{"compound": "AlGa₂Ni₃ (110)", "space_group": "P4/mmm", "system": "d_slab = 6.1 Å", "method": "MACE-MPA-0 (machine-learned potential)", "surface energy per unit area [J/m2]": 1.13}
{"compound": "Zr2AuAg", "space_group": "P4/mmm", "system": "(110) surface, 8.6 Å film", "method": "r²SCAN", "calculated electronic band gap [eV]": 0.00}
{"compound": "CoNiSnY₂", "space_group": "Pm", "method": "GGA-PBEsol", "N(E) within ~0.4 eV of EF [states/eV per atom]": 0.848, "mixing energy relative to Y₂Ni₂Sn and Y₂Co₂Sn in the Cmmm structure [meV per atom]": 17.17}
{"compound": "MnCu2O5", "space_group": "C2/m", "system": "neutral Mn-on-Cu antisite (4-fold site), 32-atom cell", "method": "r²SCAN", "average nearest-neighbor outward relaxation at the defect site [Å]": -0.003, "greatest distance moved by any host atom [Å]": 0.629}